1. indium and tantalum co-doped Hf0.5Zr0.5O2, antipolar orthorhombic phase (Pbca), at 6.25% and 6.25% of cation sites, respectively, stress-free, Hf14Zr14In2Ta2O64 SQS supercell, one configuration: DFT-LDA (remark: not checked against measurements) E − E_Pca2_1 -14.4 meV per formula unit
2. m-ZrO2 (space group P21/c) with substitutional Y at 6.25% and Ce at 3.12% of cation sites plus charge-compensating vacancies at 1.56% of O sites, stress-free, Zr29Y2CeO63 SQS supercell, one configuration: DFT-LDA (remark: not checked against measurements) E − E_Pca2_1 -18.5 meV per formula unit
3. antipolar orthorhombic (Pbca) HfO2 with Al on 6.25% of the cation sites, compensating vacancies on 1.56% of the O sites and uncompensated vacancies on 1.56% of the O sites, stress-free, one quasi-random Hf30Al2O62 cell: DFT (PBEsol) (remark: not checked against measurements) E − E_Pca2_1 12.2 meV per formula unit
4. Hf0.5Zr0.5O2 in the orthorhombic Pbcn structure with 12.5% Sb on the cation sublattice and 3.12% charge-compensating vacancies on the O sublattice, stress-free, Hf14Zr14Sb4O62 SQS supercell, one configuration: DFT (PBEsol) (remark: not checked against measurements) E − E_Pca2_1 58.6 meV per formula unit
5. antipolar orthorhombic (Pbca) HfO2 with Y on 12.5% of the cation sites, Ge on 6.25% of the cation sites and compensating vacancies on 3.12% of the O sites, stress-free, one quasi-random Hf26Y4Ge2O62 cell: DFT-LDA (remark: not checked against measurements) E − E_Pca2_1 -3.0 meV per formula unit
6. non-polar orthorhombic (Pbcn) Hf0.5Zr0.5O2 with Al on 3.12% of the cation sites and F on 1.56% of the anion sites, stress-free, one quasi-random Zr16Hf15AlO63F cell: r²SCAN+rVV10 (remark: not checked against measurements) E − E_Pca2_1 75.9 meV per formula unit
7. P21/c monoclinic phase of ZrO2 with Ce dopants occupying 6.25% of cation sites, stress-free, Zr30Ce2O64 SQS supercell, one configuration: r2SCAN meta-GGA (remark: not checked against measurements) E − E_Pca2_1 -36.8 meV per formula unit
8. m-Hf0.5Zr0.5O2 (space group P21/c) with substitutional Gd at 12.5% and Ce at 6.25% of cation sites plus charge-compensating vacancies at 3.12% of O sites, stress-free, Hf13Zr13Gd4Ce2O62 SQS supercell, one configuration: r²SCAN+rVV10 (remark: not checked against measurements; the polar phase is strongly distorted; a more distorted form of the stress-free polar phase is lower) E − E_Pca2_1 10.3 meV per formula unit
9. non-polar orthorhombic (Pbcn) HfO2 with Sn on 3.12% of the cation sites, stress-free, one quasi-random Hf31SnO64 cell: HSE06 on r²SCAN+rVV10 geometries (remark: not checked against measurements) E − E_Pca2_1 -16.3 meV per formula unit
10. tin-doped Hf0.5Zr0.5O2 in the non-polar orthorhombic Pbcn structure, with Sn on 6.25% of cation sites and uncompensated V_O on 1.56% of O sites, stress-free, Hf15Zr15Sn2O63 SQS supercell, one configuration: HSE06 on r²SCAN+rVV10 geometries (remark: not checked against measurements) E − E_Pca2_1 12.0 meV per formula unit
11. P21/c Hf0.5Zr0.5O2 with 12.5% of the cations replaced by Gd, charge-balanced by O vacancies at 3.12% site concentration, stress-free, Hf14Zr14Gd4O62 SQS supercell, one configuration: DFT-LDA (remark: not checked against measurements) E − E_Pca2_1 -12.6 meV per formula unit
12. ZrO2 + 9.38 at.% Zn (cation basis), orthorhombic Pbca, antipolar, with 4.69% of O sites empty to balance the dopant charge, stress-free, Zr29Zn3O61 SQS supercell, one configuration: DFT (PBEsol) (remark: not checked against measurements) E − E_Pca2_1 -14.3 meV per formula unit
13. monoclinic Hf0.5Zr0.5O2, space group P21/c, with Y on 3.12% and Ta on 3.12% of cation sites, stress-free, Hf15Zr15YTaO64 SQS supercell, one configuration: HSE06 on r²SCAN+rVV10 geometries (remark: not checked against measurements) E − E_Pca2_1 -61.6 meV per formula unit
14. monoclinic Hf0.5Zr0.5O2, space group P21/c, with Lu on 6.25% and Ta on 6.25% of cation sites, stress-free, Hf14Zr14Lu2Ta2O64 SQS supercell, one configuration: r²SCAN+rVV10 (remark: not checked against measurements) E − E_Pca2_1 -35.4 meV per formula unit
15. monoclinic Hf0.5Zr0.5O2, space group P21/c, with La on 12.5% and Nb on 12.5% of cation sites, stress-free, Hf12Zr12La4Nb4O64 SQS supercell, one configuration: r²SCAN+rVV10 (remark: not checked against measurements) E − E_Pca2_1 10.0 meV per formula unit
16. tetragonal (P42/nmc) Hf0.5Zr0.5O2 with Sc on 12.5% of the cation sites and Ta on 12.5% of the cation sites, stress-free, one quasi-random Hf12Zr12Sc4Ta4O64 cell: DFT (PBEsol) (remark: the same calculation in r2SCAN+rVV10 missed its lab check) E − E_Pca2_1 48.8 meV per formula unit
17. tetragonal (P42/nmc) HfO2:Ni with Ni at a cation-site fraction of 9.38% and compensating V_O at an O-site fraction of 4.69%, stress-free, Hf29Ni3O61 SQS supercell, one configuration: HSE06 on r²SCAN+rVV10 geometries (remark: the same calculation in r2SCAN+rVV10 missed its lab check; the tetragonal cell is distorted, and is tetragonal only on average) E − E_Pca2_1 -15.1 meV per formula unit
18. tetragonal Hf0.5Zr0.5O2 (P42/nmc) whose cation sites are 12.5% Gd and 6.25% Si and whose O sites are 3.12% vacant for charge compensation, stress-free, Hf13Zr13Gd4Si2O62 SQS supercell, one configuration: DFT-LDA (remark: the same calculation in r2SCAN+rVV10 missed its lab check; a more distorted form of the stress-free polar phase is lower; the tetragonal cell is distorted, and is tetragonal only on average) E − E_Pca2_1 -68.7 meV per formula unit
19. monoclinic (P21/c) ZrO2 with Sc on 12.5% of the cation sites and F on 6.25% of the anion sites, stress-free, one quasi-random Zr28Sc4O60F4 cell: DFT (PBEsol) (remark: not checked against measurements) E − E_Pca2_1 -49.9 meV per formula unit
20. monoclinic Hf0.5Zr0.5O2, space group P21/c, with In on 12.5% and Ta on 12.5% of cation sites, stress-free, Hf12Zr12In4Ta4O64 SQS supercell, one configuration: r²SCAN+rVV10 (remark: not checked against measurements) E − E_Pca2_1 -27.7 meV per formula unit
21. cation-anion co-doped HfO2 (Al on 3.12% of metal sites, F on 1.56% of anion sites) in the antipolar orthorhombic Pbca phase, stress-free, Hf31AlO63F SQS supercell, one configuration: r2SCAN meta-GGA (remark: not checked against measurements) E − E_Pca2_1 -5.0 meV per formula unit
22. Sn-doped monoclinic ZrO2 (P21/c) with 6.25% of cation sites doped and uncompensated O vacancies on 1.56% of O sites, stress-free, Zr30Sn2O63 SQS supercell, one configuration: r²SCAN+rVV10 (remark: not checked against measurements) E − E_Pca2_1 -22.9 meV per formula unit
23. orthorhombic antipolar HfO2 (space group No. 61, Pbca) containing carbon on 6.25% of its cation sites, stress-free, Hf30C2O64 SQS supercell, one configuration: DFT-LDA (remark: not checked against measurements) E − E_Pca2_1 -8.7 meV per formula unit
24. P21/c ZrO2 with 9.38% of the cations replaced by Be, charge-balanced by O vacancies at 4.69% site concentration, stress-free, Zr29Be3O61 SQS supercell, one configuration: r²SCAN+rVV10 (remark: not checked against measurements; a more distorted form of the stress-free polar phase is lower) E − E_Pca2_1 -51.8 meV per formula unit
25. HfO2 + 18.8 at.% Y (cation basis), orthorhombic Pbca, antipolar, with 4.69% of O sites empty to balance the dopant charge, stress-free, Hf26Y6O61 SQS supercell, one configuration: DFT (PBEsol) (remark: not checked against measurements; the polar phase is strongly distorted; a more distorted form of the stress-free antipolar phase is lower) E − E_Pca2_1 4.0 meV per formula unit
26. orthorhombic antipolar Hf0.5Zr0.5O2 (space group No. 61, Pbca) containing carbon on 12.5% of its cation sites, stress-free, Hf14Zr14C4O64 SQS supercell, one configuration: DFT (PBEsol) (remark: not checked against measurements) E − E_Pca2_1 -14.3 meV per formula unit
27. tetragonal HfO2 (P42/nmc) whose cation sites are 3.12% La and 3.12% Sc and whose O sites are 1.56% vacant for charge compensation, stress-free, Hf30LaScO63 SQS supercell, one configuration: DFT-LDA (remark: the same calculation in r2SCAN+rVV10 missed its lab check; the tetragonal cell is distorted, and is tetragonal only on average) E − E_Pca2_1 24.5 meV per formula unit
28. antipolar orthorhombic (Pbca) HfO2 with Gd on 12.5% of the cation sites and Nb on 12.5% of the cation sites, stress-free, one quasi-random Hf24Gd4Nb4O64 cell: r²SCAN+rVV10 (remark: not checked against measurements) E − E_Pca2_1 -13.3 meV per formula unit
29. lanthanum and molybdenum co-doped HfO2, antipolar orthorhombic phase (Pbca), at 6.25% and 3.12% of cation sites, respectively, stress-free, Hf29La2MoO64 SQS supercell, one configuration: r²SCAN+rVV10 (remark: not checked against measurements) E − E_Pca2_1 -18.8 meV per formula unit
30. non-polar orthorhombic (Pbcn) HfO2 with Lu on 6.25% of the cation sites and Ta on 6.25% of the cation sites, stress-free, one quasi-random Hf28Lu2Ta2O64 cell: r2SCAN meta-GGA (remark: not checked against measurements) E − E_Pca2_1 15.0 meV per formula unit
31. HfO2 in the orthorhombic Pbcn structure with 3.12% Sr on the cation sublattice and 1.56% charge-compensating vacancies on the O sublattice, stress-free, Hf31SrO63 SQS supercell, one configuration: r²SCAN+rVV10 (remark: not checked against measurements) E − E_Pca2_1 81.0 meV per formula unit
32. tetragonal (P42/nmc) HfO2 with La on 6.25% of the cation sites, Al on 6.25% of the cation sites and compensating vacancies on 3.12% of the O sites, stress-free, one quasi-random Hf28La2Al2O62 cell: r²SCAN+rVV10 (remark: this method missed its lab check; the polar phase is strongly distorted; the tetragonal cell is distorted, and is tetragonal only on average) E − E_Pca2_1 -44.9 meV per formula unit